ordered Hg$_{0.25}$Cd$_{0.75}$S$_{0.5}$Se$_{0.5}$ (#156) by DFT-PBEsol -> a-axis length 4.228 Å, unit cell dimension c 13.80 Å
Ti2AuCu (P4mm) by DFT-PBEsol -> a-axis length 3.191 Å, unit cell dimension c 5.929 Å, ρ$_{calc}$ 9.798 g cm⁻³, nearest-neighbor distance averaged over all atoms 2.658 Å, min. internuclear distance 2.615 Å
NiCo$_5$Fe$_6$ (#65) by DFT-r2SCAN -> a-axis length 4.021 Å, length of lattice vector b 12.06 Å, unit cell dimension c 5.667 Å, ρ$_{calc}$ 8.323 g cm⁻³, nearest-neighbor distance averaged over all atoms 2.450 Å, min. internuclear distance 2.447 Å
Ag$_3$LiI$_4$ (#215), Pd$_{Li}$, on 1 of 4 sublattice sites by DFT-PBEsol -> a-axis length 6.403 Å, ⟨d⟩ from the doped site to its 4 NNs 2.679 Å, relative variation of the volume per atom -0.783 %
ordered Sn$_{0.5}$Ge$_{0.25}$Si$_{0.25}$ (#115), As$_{Si}$, on 1 of 8 sublattice sites by DFT-PBEsol -> a-axis length 4.297 Å, unit cell dimension c 6.074 Å, ⟨d⟩ from the doped site to its 4 NNs 2.705 Å, relative variation of the volume per atom 1.051 %
WSiC2 (R3m) by DFT-PBEsol -> a-axis length 3.088 Å, unit cell dimension c 16.76 Å
CdAs$_2$ (cadmium diarsenide) (#98), Ga$_{Cd}$, on 1 of 8 sublattice sites by DFT-r2SCAN -> a-axis length 7.998 Å, unit cell dimension c 4.739 Å, ⟨d⟩ from the doped site to its 4 NNs 2.635 Å, relative variation of the volume per atom -0.774 %
CdPb$_5$Te$_6$ (#12) by DFT-r2SCAN -> a-axis length 7.923 Å, length of lattice vector b 13.70 Å, unit cell dimension c 7.946 Å, ρ$_{calc}$ 7.833 g cm⁻³, nearest-neighbor distance averaged over all atoms 3.161 Å, mean interatomic distance between cadmium and its 6 nearest neighbouring atoms 3.111 Å